First-principles data

Within LDA, Ni₃CoSe₂S₂ (#35) is found to have an average DOS within approximately ±0.2 eV of the Fermi level of 0.735 states/eV per atom, a spin polarization near the Fermi level of 29.80 % and a largest atomic spin magnetic moment of 1.041 μB.
Ga2S2Te (R-3m) was studied in rev-vdW-DF2, where its average DOS within approximately ±0.2 eV of the Fermi level equals 0.252 states/eV per atom, its Hill-averaged shear modulus GH equals 15.57 GPa, its Young's modulus E in the Hill approximation equals 41.49 GPa, its C11 equals 109.6 GPa, its C12 equals 46.84 GPa and its C13 equals 19.58 GPa.
Within TASK, an ultrathin sheet of SnHfTeS₃ is found to have an average DOS within approximately ±0.2 eV of the Fermi level of 0.156 states/eV per atom.
WPtNi2Al4 (R3m) (+2.25% uniaxial strain along [11-20], other dimensions held) was studied in LDA, where its average DOS within approximately ±0.2 eV of the Fermi level equals 0.573 states/eV per atom.
NaHgBr3 (Pm-3m) was studied in r²SCAN, where its average DOS within approximately ±0.2 eV of the Fermi level equals 0.146 states/eV per atom.
Within PBEsol, PbCo₂Fe (#225) is found to have an average DOS within approximately ±0.2 eV of the Fermi level of 1.358 states/eV per atom, a mean magnitude of the group velocity on the Fermi surface of 1.768 10⁵ m/s, a spin polarization near the Fermi level of -72.36 %, a Hill-averaged shear modulus GH of 34.25 GPa, a Young's modulus E in the Hill approximation of 95.97 GPa and a C11 of 184.6 GPa.
NbWCN (Pm) (-1.5% biaxial strain in the (001) plane, other dimensions held) was studied in PBEsol, where its average DOS within approximately ±0.2 eV of the Fermi level equals 0.281 states/eV per atom.
CrTiP (#189) ((0001)-plane biaxial strain: +2.4%) was studied in MS-B86bl, where its average DOS within approximately ±0.2 eV of the Fermi level equals 0.490 states/eV per atom, its ΔE vs. the undeformed cell equals 17.64 meV per atom and its average in-plane stress (tensile positive) equals 9.345 GPa.